DFT results

Calculations on Ni9VMg2 (space group P4/mmm) with r2SCAN yield a net magnetic moment of 0.19 μB per atom.

With r2SCAN, we obtain for ZnMgBaO3 (space group Cmcm) a gap slope with pressure of 49.0 meV/GPa, a calculated gap slope with log volume of -5.72 eV, a calculated least direct gap slope with log volume of -5.80 eV and a hydrostatic bulk modulus of 117 GPa.

Calculations on GaZn2Ag6 (space group C2/c) with r2SCAN yield a plasma frequency of 6.74 eV, a rms Fermi velocity of 10.5 ×10⁵ m/s, a resistivity times mean free path of 12.1 ×10⁻¹⁶ Ω m², a lowest plasma frequency of 6.56 eV, a highest plasma frequency of 7.07 eV and a resistivity times mean free path along best axis of 10.8 ×10⁻¹⁶ Ω m².

Calculations on Cr4As3 (space group Cm) with r2SCAN yield a plasma frequency of 1.29 eV, a rms Fermi velocity of 1.72 ×10⁵ m/s, a resistivity times mean free path of 61.6 ×10⁻¹⁶ Ω m², a lowest plasma frequency of 0.81 eV, a highest plasma frequency of 1.90 eV and a resistivity times mean free path along best axis of 32.4 ×10⁻¹⁶ Ω m².